## electron-impact ion-pair formation from gas-phase HfI2 giving HfI⁺ and I⁻
CCSD(T)//ωB97X-D3(BJ) results
remark: not checked against measurements
thermodynamic threshold (T = 0 K): 7.63 eV